| formula | symmetry | method | remark | excess enthalpy over a mechanical mixture of P-4m2 SiGe3 and P-4m2 Sn3Si [meV per atom] |
|---|---|---|---|---|
| Sn2SiGe | P-4m2 | DFT-r2SCAN | doubtful: it includes the strain energy of another functional's geometry | 14.37 |